Relaxed structures from a DFT study of Co(CH3CH(CH3)NCHCNCH(CH3)CH3) adsorbed on Co/Si-terminated CoSi2(110)

They can include metastable forms and reference structures, such as a clean host or a free molecule. Learned potentials proposed many of the starting structures, and made any amorphous part.

A slab (C8Co41H15N2Si80), relaxed in rev-vdW-DF2 with the first 72 atoms held:
146
Lattice="13.1029 0 0 -4.3676 12.3535 0 0 0 25" pbc="T T F"
Co 0 0 6
Co 6.551 0 6
Si 2.184 0.772 6
Si 8.735 0.772 6
Si 0 2.316 6
Si 6.551 2.316 6
Co 2.184 3.088 6
Co 8.735 3.088 6
Si 4.368 3.861 6
Si 10.919 3.861 6
Si 2.184 5.405 6
Si 8.735 5.405 6
Co -2.184 6.177 6
Co 4.368 6.177 6
Si 0 6.949 6
Si 6.551 6.949 6
Si -2.184 8.493 6
Si 4.368 8.493 6
Co 0 9.265 6
Co 6.552 9.265 6
Si 2.184 10.037 6
Si 8.735 10.037 6
Si 0 11.581 6
Si 6.551 11.581 6
Co 3.276 0 7.891
Co 9.827 0 7.891
Si 5.46 0.772 7.891
Si 12.011 0.772 7.891
Si 3.276 2.316 7.891
Si 9.827 2.316 7.891
Co -1.092 3.088 7.891
Co 5.459 3.088 7.891
Si 1.092 3.861 7.891
Si 7.643 3.861 7.891
Si -1.092 5.405 7.891
Si 5.46 5.405 7.891
Co 1.092 6.177 7.891
Co 7.643 6.177 7.891
Si 3.276 6.949 7.891
Si 9.827 6.949 7.891
Si 1.092 8.493 7.891
Si 7.643 8.493 7.891
Co -3.276 9.265 7.891
Co 3.276 9.265 7.891
Si -1.092 10.037 7.891
Si 5.46 10.037 7.891
Si -3.276 11.581 7.891
Si 3.276 11.581 7.891
Co 0 0 9.783
Co 6.551 0 9.783
Si 2.184 0.772 9.783
Si 8.735 0.772 9.783
Si 0 2.316 9.783
Si 6.551 2.316 9.783
Co 2.184 3.088 9.783
Co 8.735 3.088 9.783
Si 4.368 3.861 9.783
Si 10.919 3.861 9.783
Si 2.184 5.405 9.783
Si 8.735 5.405 9.783
Co -2.184 6.177 9.783
Co 4.368 6.177 9.783
Si 0 6.949 9.783
Si 6.551 6.949 9.783
Si -2.184 8.493 9.783
Si 4.368 8.493 9.783
Co 0 9.265 9.783
Co 6.552 9.265 9.783
Si 2.184 10.037 9.783
Si 8.735 10.037 9.783
Si 0 11.581 9.783
Si 6.551 11.581 9.783
Co -1.085 3.071 11.628
Co 5.479 3.089 11.622
Co 1.079 6.189 11.606
Co 3.251 9.247 11.624
Si -3.319 11.606 11.632
Co 5.46 12.342 11.632
Si 5.477 0.78 11.696
Si 12.01 0.771 11.696
Si 3.281 2.344 11.702
Si 9.82 2.319 11.704
Si 7.665 3.849 11.708
Si 1.084 3.878 11.668
Si -1.111 5.398 11.695
Si 5.439 5.408 11.708
Co 7.637 6.184 11.654
Si 3.279 6.929 11.71
Si 9.831 6.938 11.69
Si 1.061 8.492 11.747
Si 7.649 8.509 11.698
Co -3.244 9.281 11.675
Si -0.995 9.969 11.683
Si 5.451 10.012 11.7
Si 3.272 11.572 11.682
Co 3.263 0.011 11.791
Co 0.018 0.001 13.512
Si 8.777 0.745 13.548
Si 6.545 2.313 13.547
Co 2.204 3.266 13.52
Si 8.715 5.393 13.533
Si 6.517 6.925 13.539
Co -2.171 10.716 13.501
Si 6.547 11.578 13.539
Si 0.007 2.376 13.589
Co 8.747 3.077 13.586
Si 4.447 3.819 13.552
Si 10.968 3.804 13.563
Si 2.075 5.553 13.614
Co 4.327 6.144 13.595
Co 10.894 6.128 13.573
Si 0.007 6.869 13.553
Si -2.214 8.391 13.581
Si 4.315 8.492 13.577
Co 6.525 9.232 13.568
Si 2.249 10.006 13.569
Si 8.672 10.034 13.623
Si 0.098 11.536 13.558
Co 2.232 12.337 13.556
Si 2.107 0.97 13.659
Co -0.005 9.192 13.714
C -1.154 11.54 15.091
N 2.643 0.44 15.285
N -0.077 9.508 15.638
H 1.061 7.837 16.046
C -0.69 10.594 16.063
H 2.323 2.245 16.189
H 4.767 1.807 16.274
C 2.678 1.247 16.514
C 0.491 8.571 16.637
H -1.303 7.335 16.654
H 2.226 9.828 17.016
H 0.68 0.639 17.121
C 4.098 1.417 17.055
H -0.798 10.775 17.139
H 4.518 0.469 17.423
C -0.629 7.83 17.369
C 1.688 0.714 17.554
C 1.467 9.271 17.584
H 4.09 2.129 17.893
H -2.391 12.071 17.922
H -0.202 7.06 18.029
H -1.225 8.52 17.987
H 1.981 8.52 18.202
H 0.955 9.969 18.264
H 1.65 1.393 18.418

A slab (C8Co41H15N2Si80), relaxed in rev-vdW-DF2 with the first 72 atoms held:
146
Lattice="13.1029 0 0 -4.3676 12.3535 0 0 0 25" pbc="T T F"
Co 0 0 6
Co 6.551 0 6
Si 2.184 0.772 6
Si 8.735 0.772 6
Si 0 2.316 6
Si 6.551 2.316 6
Co 2.184 3.088 6
Co 8.735 3.088 6
Si 4.368 3.861 6
Si 10.919 3.861 6
Si 2.184 5.405 6
Si 8.735 5.405 6
Co -2.184 6.177 6
Co 4.368 6.177 6
Si 0 6.949 6
Si 6.551 6.949 6
Si -2.184 8.493 6
Si 4.368 8.493 6
Co 0 9.265 6
Co 6.552 9.265 6
Si 2.184 10.037 6
Si 8.735 10.037 6
Si 0 11.581 6
Si 6.551 11.581 6
Co 3.276 0 7.891
Co 9.827 0 7.891
Si 5.46 0.772 7.891
Si 12.011 0.772 7.891
Si 3.276 2.316 7.891
Si 9.827 2.316 7.891
Co -1.092 3.088 7.891
Co 5.459 3.088 7.891
Si 1.092 3.861 7.891
Si 7.643 3.861 7.891
Si -1.092 5.405 7.891
Si 5.46 5.405 7.891
Co 1.092 6.177 7.891
Co 7.643 6.177 7.891
Si 3.276 6.949 7.891
Si 9.827 6.949 7.891
Si 1.092 8.493 7.891
Si 7.643 8.493 7.891
Co -3.276 9.265 7.891
Co 3.276 9.265 7.891
Si -1.092 10.037 7.891
Si 5.46 10.037 7.891
Si -3.276 11.581 7.891
Si 3.276 11.581 7.891
Co 0 0 9.783
Co 6.551 0 9.783
Si 2.184 0.772 9.783
Si 8.735 0.772 9.783
Si 0 2.316 9.783
Si 6.551 2.316 9.783
Co 2.184 3.088 9.783
Co 8.735 3.088 9.783
Si 4.368 3.861 9.783
Si 10.919 3.861 9.783
Si 2.184 5.405 9.783
Si 8.735 5.405 9.783
Co -2.184 6.177 9.783
Co 4.368 6.177 9.783
Si 0 6.949 9.783
Si 6.551 6.949 9.783
Si -2.184 8.493 9.783
Si 4.368 8.493 9.783
Co 0 9.265 9.783
Co 6.552 9.265 9.783
Si 2.184 10.037 9.783
Si 8.735 10.037 9.783
Si 0 11.581 9.783
Si 6.551 11.581 9.783
Co -1.081 3.072 11.622
Co 5.472 3.101 11.643
Co 1.081 6.177 11.611
Co 7.647 6.189 11.641
Co 3.237 9.242 11.614
Si -3.298 11.607 11.612
Co 5.457 12.34 11.615
Si 5.497 0.8 11.684
Si 11.99 0.771 11.662
Si 3.287 2.341 11.691
Si 9.822 2.32 11.702
Si 1.097 3.858 11.694
Si 7.67 3.858 11.71
Si -1.111 5.39 11.692
Si 5.443 5.422 11.711
Si 3.279 6.926 11.715
Si 9.838 6.937 11.698
Si 1.055 8.483 11.739
Si 7.632 8.502 11.696
Co -3.229 9.296 11.726
Si -1.009 9.976 11.708
Si 5.438 10.009 11.697
Si 3.285 11.565 11.659
Co -1.09 12.33 11.823
Co 6.669 0.017 13.521
Si 6.574 2.326 13.538
Si 4.399 3.848 13.548
Si 0.003 6.844 13.543
Si 6.55 6.903 13.55
Si 0.203 11.562 13.517
Co 8.695 12.329 13.45
Si 8.848 0.767 13.567
Si 2.105 0.898 13.587
Si -0.013 2.328 13.581
Co 8.771 3.101 13.595
Co 2.199 3.164 13.557
Si 11.002 3.774 13.572
Si 8.683 5.419 13.555
Si 2.113 5.482 13.585
Co 10.886 6.094 13.58
Co 4.346 6.172 13.603
Si -2.187 8.357 13.597
Si 4.259 8.506 13.585
Co 6.469 9.207 13.575
Si 2.273 10.047 13.559
Si 8.569 10.012 13.565
Si 6.496 11.569 13.561
Co 0.004 9.181 13.698
Co -2.323 10.701 13.665
C -0.905 11.337 15.051
N -2.015 12.153 15.109
N 0.223 9.399 15.645
H 0.617 0.52 15.949
H 1.566 7.863 15.916
C -0.387 10.46 16.082
C 1.526 0.024 16.338
H 9.436 10.362 16.344
H -0.701 7.081 16.606
C 0.951 8.503 16.57
H 2.506 1.934 16.691
H 2.544 9.938 16.945
H -0.409 10.726 17.145
C -3.284 11.108 17.057
C 2.265 1.012 17.24
C -0.048 7.614 17.313
C 1.881 9.267 17.511
H 3.204 0.583 17.622
H -2.482 10.646 17.648
H 9.004 11.366 17.749
H 0.491 6.867 17.914
H -0.679 8.214 17.988
H 1.631 1.273 18.099
H 2.507 8.55 18.062
H 1.325 9.861 18.253

A slab (C8Co41H15N2Si80), relaxed in rev-vdW-DF2 with the first 72 atoms held:
146
Lattice="13.1029 0 0 -4.3676 12.3535 0 0 0 25" pbc="T T F"
Co 0 0 6
Co 6.551 0 6
Si 2.184 0.772 6
Si 8.735 0.772 6
Si 0 2.316 6
Si 6.551 2.316 6
Co 2.184 3.088 6
Co 8.735 3.088 6
Si 4.368 3.861 6
Si 10.919 3.861 6
Si 2.184 5.405 6
Si 8.735 5.405 6
Co -2.184 6.177 6
Co 4.368 6.177 6
Si 0 6.949 6
Si 6.551 6.949 6
Si -2.184 8.493 6
Si 4.368 8.493 6
Co 0 9.265 6
Co 6.552 9.265 6
Si 2.184 10.037 6
Si 8.735 10.037 6
Si 0 11.581 6
Si 6.551 11.581 6
Co 3.276 0 7.891
Co 9.827 0 7.891
Si 5.46 0.772 7.891
Si 12.011 0.772 7.891
Si 3.276 2.316 7.891
Si 9.827 2.316 7.891
Co -1.092 3.088 7.891
Co 5.459 3.088 7.891
Si 1.092 3.861 7.891
Si 7.643 3.861 7.891
Si -1.092 5.405 7.891
Si 5.46 5.405 7.891
Co 1.092 6.177 7.891
Co 7.643 6.177 7.891
Si 3.276 6.949 7.891
Si 9.827 6.949 7.891
Si 1.092 8.493 7.891
Si 7.643 8.493 7.891
Co -3.276 9.265 7.891
Co 3.276 9.265 7.891
Si -1.092 10.037 7.891
Si 5.46 10.037 7.891
Si -3.276 11.581 7.891
Si 3.276 11.581 7.891
Co 0 0 9.783
Co 6.551 0 9.783
Si 2.184 0.772 9.783
Si 8.735 0.772 9.783
Si 0 2.316 9.783
Si 6.551 2.316 9.783
Co 2.184 3.088 9.783
Co 8.735 3.088 9.783
Si 4.368 3.861 9.783
Si 10.919 3.861 9.783
Si 2.184 5.405 9.783
Si 8.735 5.405 9.783
Co -2.184 6.177 9.783
Co 4.368 6.177 9.783
Si 0 6.949 9.783
Si 6.551 6.949 9.783
Si -2.184 8.493 9.783
Si 4.368 8.493 9.783
Co 0 9.265 9.783
Co 6.552 9.265 9.783
Si 2.184 10.037 9.783
Si 8.735 10.037 9.783
Si 0 11.581 9.783
Si 6.551 11.581 9.783
Co 5.459 3.107 11.627
Co 12.005 3.06 11.622
Co 1.081 6.174 11.631
Co 3.257 9.263 11.628
Si -1.054 10.005 11.632
Co 5.474 12.348 11.608
Si 12.02 0.745 11.747
Si 5.482 0.783 11.702
Si 3.28 2.336 11.695
Si 9.81 2.317 11.711
Si 7.658 3.848 11.708
Si 1.087 3.855 11.682
Si -1.112 5.39 11.701
Si 5.444 5.422 11.707
Co 7.653 6.179 11.652
Si 3.281 6.941 11.704
Si 9.842 6.961 11.698
Si 1.089 8.492 11.697
Si 7.63 8.497 11.691
Co -3.272 9.302 11.676
Si 5.458 10.019 11.695
Si -3.375 11.65 11.684
Si 3.294 11.577 11.666
Co -1.08 12.347 11.79
Co 6.703 0.059 13.516
Si 6.514 2.362 13.541
Si 4.368 3.855 13.541
Si 2.145 5.436 13.548
Si 8.722 5.38 13.539
Si 0.002 6.939 13.54
Si 6.549 6.929 13.535
Co -0.013 9.275 13.515
Co -2.274 10.795 13.503
Si 8.891 0.736 13.604
Si 2.106 0.852 13.557
Si -0.049 2.371 13.569
Co 2.156 3.129 13.555
Co 8.732 3.061 13.595
Si 10.95 3.815 13.577
Co 10.899 6.144 13.571
Co 4.356 6.183 13.586
Si -2.174 8.434 13.624
Si 4.297 8.52 13.563
Co 6.511 9.23 13.574
Si 8.648 9.979 13.581
Si 2.23 10.053 13.587
Si 6.468 11.568 13.554
Si 0.201 11.568 13.665
Co 8.664 12.327 13.715
C -1.842 12.025 15.093
N -0.47 11.912 15.291
N 0.252 0.019 15.639
H 11.4 0.536 16.046
C -2.888 12.156 16.064
H 4.444 2.054 16.209
H 1.339 12.265 16.174
C 0.282 12.26 16.506
C 12.285 0.254 16.638
H 7.354 10.504 16.688
C 4.318 1.312 17.011
H -0.217 2.317 16.985
H -2.68 12.123 17.141
H 0.406 10.194 17.173
H 3.286 1.386 17.385
C 7.596 11.315 17.391
C -0.483 1.422 17.567
C 0.133 11.179 17.579
H 4.995 1.576 17.837
H 8.448 10.994 18.011
H -0.899 11.117 17.958
H 6.73 11.469 18.051
H 0.351 1.184 18.246
H 11.744 1.663 18.186
H 0.791 11.402 18.432

A slab (C8Co41H15N2Si80), relaxed in rev-vdW-DF2 with the first 72 atoms held:
146
Lattice="13.1029 0 0 -4.3676 12.3535 0 0 0 25" pbc="T T F"
Co 0 0 6
Co 6.551 0 6
Si 2.184 0.772 6
Si 8.735 0.772 6
Si 0 2.316 6
Si 6.551 2.316 6
Co 2.184 3.088 6
Co 8.735 3.088 6
Si 4.368 3.861 6
Si 10.919 3.861 6
Si 2.184 5.405 6
Si 8.735 5.405 6
Co -2.184 6.177 6
Co 4.368 6.177 6
Si 0 6.949 6
Si 6.551 6.949 6
Si -2.184 8.493 6
Si 4.368 8.493 6
Co 0 9.265 6
Co 6.552 9.265 6
Si 2.184 10.037 6
Si 8.735 10.037 6
Si 0 11.581 6
Si 6.551 11.581 6
Co 3.276 0 7.891
Co 9.827 0 7.891
Si 5.46 0.772 7.891
Si 12.011 0.772 7.891
Si 3.276 2.316 7.891
Si 9.827 2.316 7.891
Co -1.092 3.088 7.891
Co 5.459 3.088 7.891
Si 1.092 3.861 7.891
Si 7.643 3.861 7.891
Si -1.092 5.405 7.891
Si 5.46 5.405 7.891
Co 1.092 6.177 7.891
Co 7.643 6.177 7.891
Si 3.276 6.949 7.891
Si 9.827 6.949 7.891
Si 1.092 8.493 7.891
Si 7.643 8.493 7.891
Co -3.276 9.265 7.891
Co 3.276 9.265 7.891
Si -1.092 10.037 7.891
Si 5.46 10.037 7.891
Si -3.276 11.581 7.891
Si 3.276 11.581 7.891
Co 0 0 9.783
Co 6.551 0 9.783
Si 2.184 0.772 9.783
Si 8.735 0.772 9.783
Si 0 2.316 9.783
Si 6.551 2.316 9.783
Co 2.184 3.088 9.783
Co 8.735 3.088 9.783
Si 4.368 3.861 9.783
Si 10.919 3.861 9.783
Si 2.184 5.405 9.783
Si 8.735 5.405 9.783
Co -2.184 6.177 9.783
Co 4.368 6.177 9.783
Si 0 6.949 9.783
Si 6.551 6.949 9.783
Si -2.184 8.493 9.783
Si 4.368 8.493 9.783
Co 0 9.265 9.783
Co 6.552 9.265 9.783
Si 2.184 10.037 9.783
Si 8.735 10.037 9.783
Si 0 11.581 9.783
Si 6.551 11.581 9.783
Co 5.413 3.119 11.61
Co 11.989 3.097 11.607
Si 9.791 6.945 11.646
Co 3.255 9.284 11.634
Co 9.798 9.267 11.646
Si -1.053 10.003 11.605
Si -3.275 11.68 11.616
Co 5.519 12.349 11.615
Si 5.533 0.845 11.659
Si 12.052 0.788 11.719
Si 3.25 2.299 11.706
Si 9.811 2.306 11.691
Si 1.068 3.841 11.696
Si 7.617 3.822 11.694
Si -1.125 5.409 11.696
Si 5.412 5.417 11.71
Co 7.624 6.144 11.676
Co 1.062 6.206 11.738
Si 3.273 6.967 11.697
Si 7.627 8.472 11.692
Si 1.085 8.556 11.747
Si 5.469 10.026 11.706
Si 3.338 11.592 11.662
Co -1.005 12.325 11.793
Co -2.295 10.646 13.414
Co 6.881 0.256 13.517
Si 2.183 5.285 13.515
Co 10.811 6.168 13.514
Si 6.491 6.951 13.521
Si -0.117 7.119 13.485
Si 0.427 11.796 13.549
Co 0.143 0.094 13.571
Si -0.162 2.407 13.594
Si 6.372 2.477 13.61
Co 8.628 2.907 13.574
Co 2.095 2.955 13.588
Si 4.308 3.811 13.585
Si 10.855 3.807 13.56
Si 8.704 5.261 13.552
Co 4.306 6.159 13.575
Si 4.339 8.513 13.562
Co 6.562 9.256 13.562
Co -0.037 9.533 13.594
Si 2.299 10.144 13.603
Si 8.662 10.051 13.614
Si 6.665 11.619 13.571
Si 9.119 0.66 13.717
Si 2.427 0.652 13.792
Si -2.2 8.393 14.021
C -1.163 10.77 14.979
N -0.652 12.155 15.053
N -2.043 8.744 15.828
H 4.54 1.465 15.912
C -1.43 9.917 16.067
H 1.812 11.993 16.25
C 4.176 0.492 16.292
H 10.357 6.896 16.36
H 2.199 1.304 16.71
H -0.303 6.955 16.868
C -2.323 7.768 16.892
C 0.983 12.137 16.961
H -1.178 10.166 17.102
C 3.005 0.767 17.234
H 8.814 8.598 17.313
H 0.712 11.154 17.371
C -1.041 7.321 17.597
H -1.786 12.201 17.663
H 5.722 0.405 17.79
C 9.722 8.303 17.858
H 3.348 1.399 18.066
H -0.586 8.148 18.165
H -1.264 6.509 18.303
H -3.007 9.18 18.411
H 9.453 7.53 18.593
